| Crystal | Space group | Theory | Result |
|---|---|---|---|
| Cu2ZrTe3 | C2/m | HSE06+SOC | thermoelectric power of the undoped crystal along its least conducting principal axis at 300 K 10 uV/K; thermoelectric power of the undoped crystal along its least conducting principal axis at 600 K 36 uV/K; thermoelectric power of the undoped crystal along its least conducting principal axis at 900 K 74 uV/K |
| InSbSe | Pm, no. 6 | HSE06+SOC | intrinsic S at 900 K -227 uV/K |